We ran r2SCAN+rVV10 on one V atom on free-standing monolayer 1H-WS2 with one S vacancy in the upper face (remark: not checked against measurements; from below, a trap on the path costs more to leave) and found that its penetration barrier from above, relative to the landing site is 4.37 eV and its energy barrier for penetration through the sheet from below, measured from the landing site is 2.72 eV.
When single Co atom on free-standing ML h-BN with an B-rich 5-7 tilt grain boundary (B-B bonds, misorientation 21.8°) is calculated with r2SCAN+rVV10 (remark: not checked against measurements; assumes that the spin changes freely), the penetration barrier from above, relative to the landing site is 1.68 eV and the energy barrier for penetration through the sheet from below, measured from the landing site is 1.40 eV.
We ran rev-vdW-DF2 on r2SCAN+rVV10 geometries on single Mg atom on defective monolayer h-BN (divacancy, free-standing) (remark: not checked against measurements; leaving the opening costs more) and found that its out-of-plane migration barrier through the layer from the landing site is 0.25 eV.
When one Ga atom on free-standing graphene with a divacancy whose 4 rim atoms are each terminated by one H is calculated with rev-vdW-DF2 on r2SCAN+rVV10 geometries (remark: not checked against measurements), the out-of-plane migration barrier through the layer from the landing site is 1.98 eV.
We ran r2SCAN+rVV10 on Ir/GaSe monolayer with one upper-face Se monovacancy (one Ir atom, no substrate) (remark: not checked against measurements; a trap on the path costs more to leave; from below, a trap on the path costs more to leave; assumes that the spin changes freely; leaving the opening costs more) and found that its penetration barrier from above, relative to the landing site is 4.45 eV and its energy barrier for penetration through the sheet from below, measured from the landing site is 0.15 eV.
When one Li atom on a free-standing 1H-WS2 sheet missing one complete WS_6 trigonal prism is calculated with HSE06+rVV10 on r2SCAN+rVV10 geometries (remark: not checked against measurements; the empty opening is metastable; leaving the opening costs more), the out-of-plane migration barrier through the layer from the landing site is 0.01 eV.
When single Hf atom on a pristine 2D GaS sheet, one monolayer thick and freestanding is calculated with r2SCAN+rVV10 (remark: not checked against measurements; a trap on the path costs more to leave; the highest hop lies on one face, not in the crossing), the out-of-plane migration barrier through the layer from the landing site is 0.05 eV.
When one W atom on free-standing monolayer 1H-MoS2 with two S vacancies, one in each face and as close as they can be, at 2% biaxial tension is calculated with r2SCAN+rVV10 (remark: not checked against measurements), the out-of-plane migration barrier through the layer from the landing site is 2.12 eV.
We ran r2SCAN+rVV10 on single Cr atom on a pristine 2D GaS sheet, one monolayer thick and freestanding (remark: not checked against measurements) and found that its out-of-plane migration barrier through the layer from the landing site is 1.12 eV and its trans-sheet penetration energy barrier measured from the deepest adsorption or binding site is 1.20 eV.
We ran RPBE on r2SCAN+rVV10 geometries on Y adatom on a free-standing 1H-MoS2 monolayer with a nearest-neighbour S divacancy in the top layer (remark: not checked against measurements; the top is a crossing of two electronic states) and found that its penetration barrier from above, relative to the landing site is 5.09 eV and its energy barrier for penetration through the sheet from below, measured from the landing site is 3.43 eV.
When one Pd atom on suspended single-layer 1H-MoSe2 with a vacancy cluster of one Mo plus three nearest-neighbour Se atoms, cut from the top face is calculated with rev-vdW-DF2 on r2SCAN+rVV10 geometries (remark: not checked against measurements; leaving the opening costs more), the penetration barrier from above, relative to the landing site is 0.50 eV and the energy barrier for penetration through the sheet from below, measured from the landing site is 0.02 eV.
We ran HSE06+rVV10 on r2SCAN+rVV10 geometries on one Ru atom on suspended single-layer 1H-MoS2 with a vacancy cluster of one Mo plus three nearest-neighbour S atoms, cut from the top face (remark: not checked against measurements; assumes that the spin changes freely; leaving the opening costs more; this method shows no barrier at that structure) and found that its energy barrier for penetration through the sheet from below, measured from the landing site is -0.01 eV.